Computed values

TiMnCo₄Sn₂ (P4/mmm), 1 + 1 superlattice by r2SCAN => magnetic moment 0.9 μB per atom
Ru₃Co₂Cu (P3m1) by PBEsol => density 10.92 g/cm³, mean distance to the nearest neighbour 2.506 Å, lattice constant a 2.631 Å, lattice constant c 12.30 Å, mean distance from Cu to its 12 nearest neighbours 2.605 Å